First-principles data

## CrMnPd4Ga2 [P4/mmm]
DFT-r2SCAN results
states at the Fermi level per eV per atom of its element (Cr 3d): 0.27
states at the Fermi level per eV per atom of its element (Mn 3d): 0.19
states at the Fermi level per eV per atom of its element (Pd 4d): 0.24
states at the Fermi level per eV per atom of its element (Ga 4s): 0.038
states at the Fermi level per eV per atom of its element (Ga 4p): 0.46

## C16H22Br2N2 [P-1]
r2SCAN+rVV10 results
nearest neighbours (C–H): 1.08 Å
nearest neighbours (C–N): 1.35 Å
nearest neighbours (H–Br): 2.72 Å

## Ca6PdGe2 [P-62m]
DFT-r2SCAN results
resistivity times mean free path along worst axis: 52.5 ×10⁻¹⁶ Ω m²
spin polarisation of current: 0.0 %

## RbAs2S4 [P-1]
DFT-HSE06 results
computed least direct gap: 2.76 eV
computed band gap with spin-orbit coupling: 2.47 eV

## AuSbO4 [Cc]
DFT-r2SCAN results
electrons per atom (filled shells, O 2p): 5.0
band centre from the valence band top (filled shells, O 2p): -3.57 eV

## Li4Ge9O20 [C2]
DFT-r2SCAN results
electron density of states mass: 0.40 m_e
effective density of conduction states at 300 K: 6.3e+18 per cm³
distance to the next conduction band: 2.32 eV
hole mass: 8.2 m_e
hole density of states mass: 8.8 m_e
effective density of valence states at 300 K: 6.6e+20 per cm³

## CaSn5 [Cmmm]
DFT-r2SCAN results
states at Fermi level with spin-orbit coupling: 0.46 per eV per atom

## LiSrAs [Pnma]
DFT-HSE06 results
computed band gap: 1.72 eV